First-principles data

crystal; space group; case; functional; perpendicular strain ε_⊥ along the (0001) normal [%]
rhombohedral La₂O₆PbSn; R3̄, no. 148; +2% biaxial strain in the (0001) plane; PBEsol; -1.283
rhombohedral AlGaN₂; R3m, no. 160; +3% biaxial strain in the (0001) plane; PBE; -1.081
rhombohedral Ag₃Al₂Cu₃; R3̄m, no. 166; -3.6% biaxial strain in the (0001) plane; PBEsol; 3.220
trigonal AsCa₂Cl; P3m1, no. 156; -1.5% biaxial strain in the (0001) plane; PBEsol; 1.032